Computed values

According to LDA, InFeSeTe [P3m1] (remark: doubtful: it includes the strain energy of another functional's geometry) has an energy of formation of -0.11 eV/atom.
According to r2SCAN, ClHLi2O [Pnma] (remark: doubtful: it includes the strain energy of another functional's geometry) has an energy of formation of -1.79 eV/atom.
According to PBEsol, the hafnium vanadium nitride HfVN2 [Pmmn] (remark: doubtful: it includes the strain energy of another functional's geometry) has an energy of formation of -1.51 eV/atom.
According to MACE-MPA-0 (machine-learned potential), SnTiO2S2 [Cmmm] has an energy of formation of -1.39 eV/atom.
At the revTPSS level, LaNbS4 [Cm] (remark: doubtful: it includes the strain energy of another functional's geometry) shows an energy of formation of -1.12 eV/atom.
According to PET-MAD-S 1.6 (machine-learned potential), AsNb3P2 [Cm] (Cm configuration, 50% heteroatomic pairs) has an energy of formation of -1.00 eV/atom.
According to PBE, TaWSi4 [Cmmm] (remark: doubtful: it includes the strain energy of another functional's geometry) has an energy of formation of -0.36 eV/atom.
At the PBEsol level, the calcium titanium zirconium oxide Ca2TiZrO6 [P4/mmm] (remark: doubtful: it includes the strain energy of another functional's geometry) shows an energy of formation of -3.17 eV/atom.
According to r2SCAN, the lithium aluminum iridium oxide LiAlIr4O8 [F-43m] (remark: doubtful: it includes the strain energy of another functional's geometry) has an energy of formation of -1.14 eV/atom.
At the LDA level, PbSSeZn [P3m1] shows an energy of formation of -0.44 eV/atom.
At the PBE+U level, the lutetium gadolinium carbide Lu2Gd2C7 [P21/c] shows an energy of formation of -0.26 eV/atom.
At the MACE-MPA-0 (machine-learned potential) level, intermetallic TaNbMo3Mn [R3m] shows an energy of formation of -0.01 eV/atom.
According to LDA, the tantalum niobium sulfide TaNbS4 [P-6m2] (remark: doubtful: it includes the strain energy of another functional's geometry) has an energy of formation of -1.21 eV/atom.
According to r2SCAN, AlPSe4 [I222] (remark: doubtful: it includes the strain energy of another functional's geometry) has an energy of formation of -0.48 eV/atom.
At the PBE level, the praseodymium cobalt boride Pr5Co19B6 [P6/mmm] shows an energy of formation of -0.23 eV/atom.
At the PBE+rVV10L level, the hafnium tantalum vanadium silicide HfTaVSi6 [P2] (remark: doubtful: it includes the strain energy of another functional's geometry) shows an energy of formation of -0.49 eV/atom.
At the MACE-MPA-0 (machine-learned potential) level, AlB2GaN4 [P-42m] shows an energy of formation of -0.79 eV/atom.
At the PBEsol level, CHf2P [R-3m] shows an energy of formation of -1.18 eV/atom.
At the PBE+U level, CoCu2FO2 [P-3m1] shows an energy of formation of -1.01 eV/atom.
According to PBE+D3(BJ), the thallium indium telluride TlInTe5 [I-4] (I-4 configuration, 33% heteroatomic pairs) has an energy of formation of -0.19 eV/atom.
According to PBE, Ca2ScTaO6 [P4/mmm] has an energy of formation of -3.04 eV/atom.
According to MACE-MPA-0 (machine-learned potential), the strontium titanium tin oxide Sr2TiSnO6 [P4/mmm] has an energy of formation of -2.81 eV/atom.
At the optB88-vdW level, the indium aluminum antimonide In4AlSb5 [Imm2] (remark: doubtful: it includes the strain energy of another functional's geometry) shows an energy of formation of -0.12 eV/atom.
According to revPBE, TlAuO [Cmme] has an energy of formation of -0.23 eV/atom.